{"formula": "wurtzite GaN", "sg": "#186", "case": "Wᵢ, charge +1, spin 1/2, about Cs symmetry, nucleus: Ga with 4 N at 1.93 to 1.95 Å, 4.96 Å from the atom with the most spin, mean of 2 alike", "xc": "DD-PBE0 on HSE06 geometries", "remark": "the isotropic part lacks core polarization", "isotropic ⁶⁹Ga hyperfine coupling a [MHz]": 9.31, "axial ⁶⁹Ga hyperfine coupling b (A∥ = a + 2b) [MHz]": 0.80}